At the vdW-DF3-opt1 level, the (1 0 0) surface plane of ZrCoBC in P4/nmm, tetragonal (slab thickness = 8.4 Å) shows a near-Fermi-level density of states (DOS, window half-width ≈ 0.2 eV) of 0.524 states/eV per atom.

At the HSE12 level, the (10-10) surface plane of Mg3Y3AuCu2 in P-62m, hexagonal (slab thickness = 19.2 Å) shows a near-Fermi-level density of states (DOS, window half-width ≈ 0.2 eV) of 0.640 states/eV per atom.

According to DFT (PBEsol), NiZnAs in P4/nmm, tetragonal has a near-Fermi-level density of states (DOS, window half-width ≈ 0.2 eV) of 0.444 states/eV per atom, a GH of 47.54 GPa, a Young's modulus (Voigt–Reuss–Hill average) of 125.9 GPa, a second-order elastic constant C11 of 181.3 GPa, a second-order elastic constant C12 of 73.51 GPa and a second-order elastic constant C13 of 84.51 GPa.

According to HSE06 hybrid DFT, Hf6MoAl in I4/mmm, tetragonal has a near-Fermi-level density of states (DOS, window half-width ≈ 0.2 eV) of 0.577 states/eV per atom.

At the r2SCAN meta-GGA level, the (1 1 0) surface plane of GdCu in Pm-3m, cubic (slab thickness = 7.3 Å) shows a near-Fermi-level density of states (DOS, window half-width ≈ 0.2 eV) of 0.998 states/eV per atom, a spin polarization P close to the Fermi level of 21.82 % and a highest spin moment of any atom of 7.375 Bohr magnetons.

According to BEEF-vdW, the (010) surface of Zr2ZnAl in Amm2 (10.1 Å film) has a near-Fermi-level density of states (DOS, window half-width ≈ 0.2 eV) of 1.161 states/eV per atom.

At the DFT (PBEsol) level, the (1 0 0) surface plane of NbPd4 in I4/m, tetragonal (slab thickness = 6.2 Å) shows a near-Fermi-level density of states (DOS, window half-width ≈ 0.2 eV) of 0.904 states/eV per atom.

At the BLYP level, Y2PdGe2 in P4/mbm, tetragonal shows a near-Fermi-level density of states (DOS, window half-width ≈ 0.2 eV) of 0.646 states/eV per atom.

At the r2SCAN+SOC level, the (110) surface of AuInSb in F-43m (4.7 Å film) shows a near-Fermi-level density of states (DOS, window half-width ≈ 0.2 eV) of 0.449 states/eV per atom.

At the DFT (PBEsol) level, the (100) surface of WPtCu in P4/nmm (5.5 Å film) shows a near-Fermi-level density of states (DOS, window half-width ≈ 0.2 eV) of 0.663 states/eV per atom.

According to r2SCAN+D3(BJ)+SOC, TaB2 (tantalum diboride) in I41/amd, tetragonal has a near-Fermi-level density of states (DOS, window half-width ≈ 0.2 eV) of 0.291 states/eV per atom.

According to HSE06 hybrid DFT, the (0 0 1) surface plane of TiV in P4/nmm, tetragonal (slab thickness = 19.3 Å) has a near-Fermi-level density of states (DOS, window half-width ≈ 0.2 eV) of 1.125 states/eV per atom.

According to WC, the (1 0 1) surface plane of Y4Ag in I4/mmm, tetragonal (slab thickness = 6.9 Å) has a near-Fermi-level density of states (DOS, window half-width ≈ 0.2 eV) of 1.761 states/eV per atom.

At the DFT-LDA level, the (11-20) surface plane of YCu2As2 in P-3m1, trigonal (slab thickness = 8.1 Å) shows a near-Fermi-level density of states (DOS, window half-width ≈ 0.2 eV) of 0.485 states/eV per atom.

At the HSE06 hybrid DFT level, the (101) surface of MgScNi in P4/mmm (9.1 Å film) shows a near-Fermi-level density of states (DOS, window half-width ≈ 0.2 eV) of 0.537 states/eV per atom.

According to BEEF-vdW, the (0 1 0) surface plane of MgNi5P2 in Immm, orthorhombic (slab thickness = 6.4 Å) has a near-Fermi-level density of states (DOS, window half-width ≈ 0.2 eV) of 0.891 states/eV per atom.